Simulation summary

## bare Cu(111) versus amorphous HfO2 with 6.7 OH per nm², initial uptake of tetrakis(tert-butoxo)hafnium after the inhibitor (dimethylamino)trimethylsilane (100 Pa; a layer with a one-molecule gap in each cell wherever it stays), precursor at 10 Pa
transition-state theory on rev-vdW-DF2//r2SCAN+rVV10 (no better than guessing on published processes) results
remark: this method missed its lab check on sticking probabilities; first steps on ideal surfaces, not a film's selectivity; one patch of a glass that a learned potential made; the limits are for a further step that takes 1 s or no time; this approach missed its lab check on selectivity; uptake on HfO2 is rough
lower bound on the uptake rate on Cu(111) relative to that on HfO$_2$ at 250 °C, as log10: 8.6
upper bound for the uptake rate on Cu(111) relative to that on HfO$_2$, as log10, at 250 °C: 11.5